VLiCs2Se4 (Fddd, #70); r²SCAN+rVV10; hole effective mass along [100]: 1.1 mₑ; hole mass along the b-axis: 2.0 mₑ; effective hole mass along the crystallographic c axis: 3.9 mₑ
ScY5N6 (C2/m, #12); DFT-r2SCAN; mh at 30° to [100]: 0.48 mₑ; hole effective mass at 30° from the c* axis: 0.52 mₑ; hole mass along the b-axis: 0.52 mₑ
C22H14F2 (P-1, #2); r²SCAN+rVV10; mh at 16° to [100]: 10 mₑ; hole effective mass at 16° from the b axis: 21 mₑ; hole effective mass at 13° from the c* axis: 30 mₑ
Pr6N3S4Br (Pnma, #62); DFT-r2SCAN; hole mass along the b-axis: 0.72 mₑ; hole effective mass along [100]: 5.8 mₑ
Na3LiTcO5 (P-1); DFT-r2SCAN; hole effective mass at 3° from [110]: 17 mₑ; hole effective mass at 7° from [1−10]: 40 mₑ
SrMnTaO5 (C2/c); r²SCAN+U; hole effective mass at 16° from the c* axis: 1.9 mₑ; hole mass along the b-axis: 8.5 mₑ; mh at 16° to [100]: 12 mₑ
K3TiO4F3 (Cmcm, #63); DFT-r2SCAN; hole mass along the b-axis: 7.8 mₑ; hole effective mass along [100]: 11 mₑ; effective hole mass along the crystallographic c axis: 31 mₑ
AFI-type SiO2; DFT-r2SCAN; hole effective mass in the ab plane: 11 mₑ; effective hole mass along the crystallographic c axis: 1.2 mₑ
W2Nd2O9 (P2_1/c, #14); DFT-r2SCAN; m* of holes at 18° from the c-axis: 2.2 mₑ; mh at 18° to the (100) plane normal: 10 mₑ; hole mass along the b-axis: 26 mₑ
N2AsF5 (P1, #1); r²SCAN+rVV10; hole effective mass at 15° from [10−1]: 12 mₑ; hole effective mass at 19° from [101]: 44 mₑ
Bi2Mg2Ba (Fddd, #70); r²SCAN+rVV10; hole mass along the b-axis: 0.23 mₑ; hole effective mass along [100]: 0.45 mₑ; effective hole mass along the crystallographic c axis: 0.59 mₑ
K2SrCdSb2 (Pmc21); r²SCAN+rVV10; effective hole mass along the crystallographic c axis: 0.40 mₑ; hole effective mass along [100]: 0.50 mₑ; hole mass along the b-axis: 3.3 mₑ